First-principles data

- HfZr2TiO8 [Cmmm]: LDA heat of formation -3.69 eV per atom
- GeSiCSn [R3m]: PET-OMat-S (machine-learned potential) heat of formation 0.36 eV per atom
- Ag2LiRhH6 [Fm-3m]: r2SCAN heat of formation -0.02 eV per atom
- VFeCoAl [F-43m]: r2SCAN heat of formation -0.31 eV per atom
- CaS2 [I4/mcm]: rMS-RPBEl heat of formation -1.31 eV per atom
- Zn4STe3 [P3m1]: PBEsol heat of formation -0.45 eV per atom
- Sc4AlIn3O12 [P-1]: SevenNet-0+D3(BJ) (machine-learned potential) heat of formation -2.75 eV per atom
- Cu2Sn [Fm-3m]: r2SCAN-L heat of formation 0.26 eV per atom
- BaLaNi2Sb2 [P-3m1]: SevenNet-l3i5 (machine-learned potential) heat of formation -0.78 eV per atom
- NaNbO3 [P4mm]: PBEsol heat of formation -2.59 eV per atom; vs experimental value: NaNbO3 (Pbcm): formation enthalpy -1315.9 kJ/mol (298 K)
- CsO4Br [F-43m]: PBEsol+D3(BJ) heat of formation -0.53 eV per atom
- ScCuAg2 [P4mm]: PBEsol heat of formation -0.15 eV per atom
- IrAg2CuAl4 [P3m1]: LDA heat of formation -0.32 eV per atom
- Hf3TaSe6Te2 [P2/m]: rev-vdW-DF2 (remark: doubtful: it includes the strain energy of another functional's geometry) heat of formation -1.07 eV per atom
- SnGe5Si2 [Amm2]: HSE06 heat of formation 0.06 eV per atom
- BaMgPtGe2 [I-4m2]: SOGGA11 heat of formation -0.71 eV per atom